Calculated properties

With r2SCAN, we obtain for RaUSi2O8 in Cmcm a formation energy of -3.22 eV/atom.